- TiCo2Ni [P4/mmm, no. 123]: WC (remark: doubtful: it includes the strain energy of another functional's geometry) heat of formation -0.4 eV per atom
- Au2PdZn [P4/mmm]: DFT-LDA heat of formation -0.2 eV per atom
- Sc3Pd2Au [P4/mmm, no. 123]: HSE heat of formation -1.0 eV per atom
- Ni3Si [I4/mmm, no. 139]: RPA@r²SCAN heat of formation -0.3 eV per atom; vs experimental value: Ni3Si (β', cubic, Pm-3m): formation enthalpy = -35.5 kcal/mol
- AgCuSi [F-43m]: SCAN+rVV10 heat of formation 0.2 eV per atom
- Nb3RuCN2 [Imm2]: GGA-PBEsol heat of formation -0.7 eV per atom
- NiCuSb2 [P-3m1, no. 164]: rSCAN (remark: doubtful: it includes the strain energy of another functional's geometry) heat of formation -0.1 eV per atom
- LaAuZnGa2 [I-4m2]: optB88-vdW (remark: doubtful: it includes the strain energy of another functional's geometry) heat of formation -0.6 eV per atom